First-principles data

monoclinic YAl3N4 (No. 8), Au-on-Al substitution (Au_Al), ordered compound, not a random alloy, Wyckoff site 2a, 4 × N at d_avg = 1.96 Å by r2SCAN with HSE06 band edges (remark: spin-orbit coupling matters here, and is left out; less sure for a partly filled d or f shell; an unsure finite-size correction; the host's gap may be too narrow) → transition level (0/3+) above E_v 0.73 eV, transition level (0/3+) below E_c 2.98 eV
HZO (No. 7), N-on-O substitution (N_O), on the O sublattice with 2 Hf and 2 Zr neighbours, average bond length 2.19 Å, total magnetization 1 μB for q = +6 and 0 μB for q = +5 by r²SCAN (remark: it has rearranged away from the named sites; one charge is never the lowest (negative U); an unsure charge correction; one charge would lose its carrier to a band; a lower structure may be missing; the host itself traps this carrier about as well; this method missed its lab check) → transition level (5+/6+) above E_v -0.55 eV, transition level (5+/6+) below E_c 5.02 eV
B4C (Cm), interstitial P by HSE (remark: a lower state may be missing; the host's gap may be too narrow; this method missed its lab check) → transition level (1+/3+) above E_v 0.50 eV, transition level (1+/3+) below E_c 3.31 eV, donor level (0/1+) above E_v 1.25 eV, donor level (0/1+) below E_c 2.56 eV
HfSiO4 (I41/amd), Ru on Si's site by DD-RSH-CAM (remark: less sure for a partly filled d or f shell; the carriers may be the host's own; a charge may not be stable) → triple donor level (2+/3+) above E_v 0.75 eV, triple donor level (2+/3+) below E_c 8.14 eV